niobium disulfide, nanosheet, uniaxial strain εyy = -1%, y in-plane and ⊥ shortest lattice vector by GFN1-xTB (tight binding) => lowest zone-center optical phonon frequency (negative if imaginary) 126.6 cm^-1
Ni8Li3ZnGe4 (I4/mmm) by DFT-r2SCAN => lowest zone-center optical phonon frequency (negative if imaginary) 22.25 cm^-1
LaRhH6 (R-3m) by MACE-MPA-0 (machine-learned potential) => lowest zone-center optical phonon frequency (negative if imaginary) 66.47 cm^-1
TiMoPbC (P63mc) by DFT-PBEsol => lowest zone-center optical phonon frequency (negative if imaginary) 49.13 cm^-1
CdCoSe2 (P-4m2) by r2SCAN+rVV10 (remark: not the ground state) => lowest zone-center optical phonon frequency (negative if imaginary) 61.29 cm^-1
MnPd2Ni (P4/mmm) by DFT (LDA) (remark: not the ground state) => lowest zone-center optical phonon frequency (negative if imaginary) 102.8 cm^-1
RuMn2Al3 (P4/mmm) by DFT-PBEsol => lowest zone-center optical phonon frequency (negative if imaginary) 142.7 cm^-1
Cu2SnP2 (I-42d) by PET-OMAD-S (machine-learned potential) => lowest zone-center optical phonon frequency (negative if imaginary) -87.71 cm^-1
MnPtAu2 (P4/mmm) by PET-OMat-S (machine-learned potential) (remark: not the ground state) => lowest zone-center optical phonon frequency (negative if imaginary) 85.01 cm^-1
TaWIrRh5 (Amm2) by DFT-PBEsol => lowest zone-center optical phonon frequency (negative if imaginary) 107.9 cm^-1
Sr4Se3 (R-3m) by DFT-PBEsol => lowest zone-center optical phonon frequency (negative if imaginary) 43.94 cm^-1
Mg2PbSnSe4 (P2/m) by PET-OMat-S (machine-learned potential) => lowest zone-center optical phonon frequency (negative if imaginary) 45.33 cm^-1